Calculated properties

| Formula | Case | Theory | Remark | Eb to the domain wall (positive if attractive) [eV] |
|---|---|---|---|---|
| V_O point defect at the 180° DW on (010) in o-HfO2 (Pca2_1) | tetragonal mode in phase across the wall, in-register polar layers, +1 charge state, defect position (0.25, 0.75, 0.25) in nonpolar parent cell units, O site of coordination number 3, one defect every 53 Å² of wall | HSE06 on r²SCAN+rVV10 geometries | not checked against measurements; a lower form on the path isn't counted; uncorrected for its images' field, which can attract the wall | 0.073 |